RPBE + dilute-defect thermodynamics predicts that orthorhombic Al2Ti (Cmmm, #65) (0.2 at.% Ti excess, a < b) (remark: the same calculation in r2SCAN missed its lab check on diffusion in compounds; a lower path may exist) has an effective activation energy at 300 °C of diffusion by the divacancy, formation plus migration (along b) of 4.45 eV and an effective activation energy at 300 °C of diffusion by the Ti interstitial, formation plus migration (along b) of 5.28 eV.

DD-RSH-CAM gives hydrogen replacing nitrogen in beta-silicon nitride (2c site, 3-fold coordinated by silicon, average site–Si distance 1.73 Å) (remark: the carriers may be the host's own; a charge may not be stable) a transition level above valence band (-2/-3) of 6.52 eV and a transition level below conduction band (-2/-3) of 0.36 eV.

r2SCAN on r2SCAN+rVV10 geometries gives a C atom (in CO; bonded to O, and to Ru of the surface) of reacted COS (split into CO (on Ru) and S (on Ru)) on O-precovered Ru(0001) (0.25 ML, hcp sites, 2×2) (θ = 0.99 nm⁻²) (remark: other products may be lower) a Bader charge of C (ground state) of 0.95 e, a Bader charge of C (with the core hole, counting its charge) of 0.27 e and an adsorbate's gain of Bader electrons with the core hole (which overstates the charge transfer) of 1.08.

RPBE//rev-vdW-DF2 predicts that the decomposition of chemisorbed or physisorbed C2H6 to surface-bound C2H5 and H on Al/Sc-terminated Al3Sc(111) (remark: the reactant is unbound in this method, so this means little) has an activation barrier from the adsorbed reactant of 1.62 eV.

rev-vdW-DF2 predicts that Ta(CH3O)2(NH) adsorbed on N-terminated ε-TaN(10-11) (remark: this method missed its lab check) has a formation energy (against Ta(s), CH4(g), H2O(g), NH3(g) and H2(g)) of -3.22 eV.

RPBE predicts that Ti at the Σ19 (116)[1-10] symmetric tilt grain boundary in bcc Mo (one solute atom per 0.61 nm²) (remark: only its sign in r2SCAN was checked against measurements) has a Rice-Wang change in the work of separation per solute atom (negative if embrittling) (solute at its most stable site on either fracture surface) of -0.07 eV.

PBEsol gives a single Rh adatom at an Cu-substituted B-type step of Rh(111), with every second edge atom replaced by Cu (remark: the same calculation in r2SCAN+rVV10 missed its lab check on barriers; the adatom is metastable, as it's lower once it enters or rearranges the surface; the added element's arrangement is assumed) a hopping barrier on the upper terrace of 0.215 eV, a hopping barrier along the step's foot of 0.628 eV, a barrier for descending the step by a hop, from its upper edge of 1.026 eV, a Ehrlich-Schwoebel barrier by a hop (descent saddle less terrace saddle) of 0.762 eV, a barrier for descending the step by exchange, from its upper edge of 0.144 eV and a Ehrlich-Schwoebel barrier by exchange (descent saddle less terrace saddle) of -0.119 eV.

r2SCAN + SOC gives orthorhombic Ca2Ni3Ge2 (Pmma, #51) (r²SCAN geometry, b < c < a setting) a product ρλ of resistivity and mean free path (constant mean free path, along a) of 18.4 ×10⁻¹⁶ Ω m², a product ρλ of resistivity and mean free path (constant mean free path, along b) of 12.5 ×10⁻¹⁶ Ω m², a product ρλ of resistivity and mean free path (constant mean free path, along c) of 75.3 ×10⁻¹⁶ Ω m² and a product ρλ of resistivity and mean free path (constant mean free path, from the conductivity's mean over directions) of 20.3 ×10⁻¹⁶ Ω m².

PBEsol on HSE06 geometries gives the complex formed by an interstitial hydrogen atom and lanthanum replacing hafnium in monoclinic hafnia (P21/c, #14) (charge +1, spin 1/2, about C1 symmetry, nucleus: La with 7 O at 2.28 to 2.45 Å and 1 H at 2.85 Å, part of the defect, 2.34 Å from the atom with the most spin) (remark: the isotropic part lacks core polarization) an isotropic ¹³⁹La hyperfine coupling a of 92.8 MHz and an axial ¹³⁹La hyperfine coupling b (A∥ = a + 2b) of 47.0 MHz.

HSE06 gives V_O + 2 H near the a-Al2O3/a-InGaZn4O7 interface (z = 0.4 Å into amorphous Al2O3, with z = 0 at interface 2) (remark: one site in one model; a nearby site is lower; a lower state of another sort isn't counted; includes a wider rearrangement of the stack; an unsure charge correction; a lower structure may be missing; not checked against measurements) a binding energy (positive if bound) relative to 2 free H atoms (charge +2 before and after) of 4.44 eV.

a collision-limit estimate on r2SCAN-D4//PBE0-D3(BJ) predicts that the gas-phase reaction [In(NEt2)3]2 → 2 In(NEt2)3 (remark: not checked against measurements) has a log10 of an upper bound on the high-pressure rate constant in s⁻¹ (200 °C) of 4.8, a log10 of an upper bound on the high-pressure rate constant in s⁻¹ (300 °C) of 7.8 and a log10 of an upper bound on the high-pressure rate constant in s⁻¹ (400 °C) of 9.9.

r2SCAN-D4//rev-vdW-DF2 gives the sublimation Zn2(C5H15N2Si)2(Et)2(s) → Zn2(C5H15N2Si)2(Et)2(g) (C5H15N2Si has SMILES CN(C)[N-][Si](C)(C)C) (molecular crystal, space group P-1, 1 formula unit per primitive cell, an ordered model of a disordered crystal) (remark: the same calculation in rev-vdW-DF2 missed its lab check on differences between like compounds) a static sublimation energy (no vibrations) of 115.6 kJ/mol, a sublimation enthalpy at 298 K (estimated as the static energy minus 2RT) of 110.6 kJ/mol and a D4 dispersion part of the static sublimation energy of 79.5 kJ/mol.